* 3C-silicon carbide, substitutional H impurity at the C site, neutral, 1 unpaired electron, H relaxed off the site, 1e20 defects/cm³: PBEsol (partly with r²SCAN force constants) + T-matrix and Boltzmann transport (remark: the same calculation in r2SCAN missed its lab check; leaves out scattering by the defect's spin or reorientation; from a small supercell, whose images affect the defect strongly) mean phonon-defect scattering rate from the mass change alone (2 THz) 0.011 ns⁻¹, mean phonon-defect scattering rate from the mass change alone (3 THz) 0.056 ns⁻¹, mean phonon-defect scattering rate from the mass change alone (4 THz) 0.18 ns⁻¹, mean phonon-defect scattering rate from the mass change alone (6 THz) 0.93 ns⁻¹, mean phonon-defect scattering rate from the mass change alone (8 THz) 3.7 ns⁻¹, mean phonon-defect scattering rate from the mass change alone (12 THz) 5.2 ns⁻¹